Computed values

* Y3GaSi3 (Imm2), neutral Si monovacancy (7-fold site), 35-atom supercell, elemental reference states: r2SCAN+SOC (remark: doubtful: it includes the strain energy of another functional's geometry) defect formation enthalpy ΔHf 2.43 eV
* V2Mo2Al3 (R-3m), neutral vanadium monovacancy, 28-atom supercell, elemental reference states: vdW-DF-C09 (remark: doubtful: it includes the strain energy of another functional's geometry) defect formation enthalpy ΔHf 2.13 eV
* BaRhAl6 (P4/mmm), neutral Rh monovacancy, 32-atom supercell, elemental reference states: DFT (PBEsol) defect formation enthalpy ΔHf 3.22 eV
* HfRh6Al5 (C2/m), neutral Hf-on-Al antisite defect (site 2 of 3), 36-atom supercell, elemental reference states: HSE06 hybrid DFT (remark: doubtful: it includes the strain energy of another functional's geometry) defect formation enthalpy ΔHf 0.97 eV
* Sc3Ni8In (R3m), neutral Ni-on-Sc antisite defect (next to 12 Ni and 4 Sc), 36-atom supercell, elemental reference states: DFT (PBEsol) (remark: doubtful: it relaxed to a cell whose proportions differ from the given one's by over 8%) defect formation enthalpy ΔHf 1.18 eV
* Fr2AsCl5 (I4mm), neutral Cl monovacancy (site 1 of 2), 32-atom supercell, elemental reference states: r2SCAN+rVV10 (remark: doubtful: it includes the strain energy of another functional's geometry) defect formation enthalpy ΔHf 2.29 eV
* Rb4KI5 (Immm), neutral I vacancy (site 1 of 3), 30-atom cell, from the pure elements: r2SCAN+rVV10 (remark: doubtful: it includes the strain energy of another functional's geometry) defect formation enthalpy ΔHf 4.18 eV
* GaBAsSb (Pmm2), neutral Sb-on-Ga antisite defect, 32-atom supercell, elemental reference states: GAM (remark: doubtful: it includes the strain energy of another functional's geometry) defect formation enthalpy ΔHf 2.62 eV